## MgIr8Al7 (Pm-3m)
r2SCAN results
ρ: 13.47 g/cc
formation energy with respect to competing phases: -5 meV/atom
cohesive energy Ec: 6.25 eV per atom
density of states at the Fermi level: 0.10 per eV per atom

## Mg4B6O12S (I-43m)
r2SCAN results
enthalpy of formation: -2.67 eV per atom